First-principles data

formula; space group; case; functional; remark; result; observed
Y5Ge3; P63/mcm; (10-11) surface; r2SCAN; -; surface formation energy 1.4 J/m2; -
bcc columbium; -; -; r2SCAN; -; ΔH_f 0.0 eV per atom; -
rhombohedral KNi4P2; R-3m, #166; -; r2SCAN; -; "shear modulus μ 32 GPa; Young's modulus 86 GPa"; -
tetragonal Fe3Pd8; I4/mmm, #139; (001) face; r2SCAN; -; surface formation energy 1.4 J/m2; -
Ti5TaN6; C2/m; -; r2SCAN, from the Fermi surface; -; directionally averaged Drude plasma energy 7.57 eV; -
orthorhombic LaSnGe; Cmcm, #63; -; r2SCAN+rVV10; -; "volumetric mass density 6.75 g/cc; decomposition energy ΔE_d (compound minus competing phases) 26 meV/atom; E_coh 4.66 eV per atom; electronic density of states at the Fermi level N(E_F) 0.46 per eV per atom"; -
TaMo4; I4/mmm; -; r2SCAN; -; net magnetic moment μ 0.0 μ_B/atom; -
YSe2; C2/m; -; HSE06; -; computed E_g^dir 2.19 eV; -
tetragonal YIr2Ga2; P4/nmm, #129; (100) face; r2SCAN; -; work function φ 4.2 eV; -
Y5SnTe4; I4/m; -; r2SCAN+rVV10; -; "shear modulus μ 34 GPa; Young's modulus 87 GPa"; -
As16S17; P1; (010) surface; r2SCAN+rVV10; -; surface formation energy 0.1 J/m2; -
monoclinic GaV2O6; Cm, #8; -; r2SCAN+U; -; volumetric mass density 4.61 g/cc; -
orthorhombic Cs2MnTe2; Ibam, #72; -; r2SCAN with the gap of HSE06, with independent particles; -; "k (film, λ = 248 nm) 1.07; film refractive index at 248 nm 2.29"; -
rhombohedral ScInSe2; R-3m, #166; -; G₀W₀@r2SCAN (with r2SCAN's spin-orbit coupling added); -; "computed E_g^dir (G0W0+SOC) 1.78 eV; computed energy difference between the lowest direct and fundamental quasiparticle gaps (G₀W₀ including spin–orbit coupling) 0.88 eV"; -
tetragonal Ag2BeSiSe4; I-4, #82; -; HSE06; -; volume 22 Å³ per atom; -
KNa2BaFeTi3Si4O18; P1; -; r2SCAN+U; -; "largest d_33 over all crystal orientations 3.6 pC/N; highest longitudinal piezoelectric stress constant 0.35 C/m²; maximum effective transverse piezoelectric coefficient e31,f 0.37 C/m²; hydrostatic piezoelectric charge coefficient 1.8 pC/N; largest shear piezoelectric strain constant 7.73 pC/N"; -
Ca3Cu2O5; Immm; temperature: 300, mass of: Ca, mass: 87.6; Boltzmann equation in r2SCAN+U, with Ca's mass set to 87.6; -; "mean relative phonon linewidth at 300 K (BTE, r2SCAN+U, one element's mass changed) 3.08 %; coherence fraction κ_C/κ_L at 300 K (r2SCAN+U, BTE, one element's mass changed) 8.57 %; four-phonon scattering fraction for heat-carrying phonons at 300 K (BTE, r2SCAN+U, one element's mass changed) 10.0 %; phonon mean free path at 50% cumulative lattice thermal conductivity at 300 K (BTE, r2SCAN+U, one element's mass changed) 14.8 nm"; -
trigonal Cd3Nb6O11; P-3m1, #164; -; HSE06, on the structure from r2SCAN+rVV10; -; HSE06 electronic dielectric constant 7.55; -
In2Ti2O7; C2/m; -; r2SCANh; -; ΔH_f -2.6 eV per atom; -
PrPdAl; P-62m; -; r2SCAN; -; "coherence length ξ of the defect-free superconductor calculated with the r2SCAN functional 411 nm; clean-limit London penetration depth 74 nm; r2SCAN-calculated λ × mean-squared phonon energy 126 meV²; ω_log (r2SCAN) 12.5 meV"; -
rhombohedral CsK(BH4)2; R-3m, #166; -; r2SCAN; -; volume 14 Å³ per atom; -
orthorhombic NaIn2Ga; Pnma, #62; (101) face; r2SCAN+rVV10; -; surface formation energy 0.6 J/m2; -
1T-platinum ditelluride; -; -; r2SCAN+D4; -; ΔH_f -0.4 eV per atom; formation enthalpy = -14 kcal/mol, or -0.202 eV/atom (298 K)
monoclinic La2IrO6; P21/c, #14; -; Boltzmann equation in r2SCAN; without scattering by spins; "κ_ph anisotropy ratio (max/min, 300 K, r2SCAN-BTE) 1.30; lattice thermal conductivity along the least conductive direction at 300 K (BTE, r2SCAN) 2.76 W m⁻¹ K⁻¹; Tr(κ_L)/3 (r2SCAN, T = 300 K) 3.07 W m⁻¹ K⁻¹"; -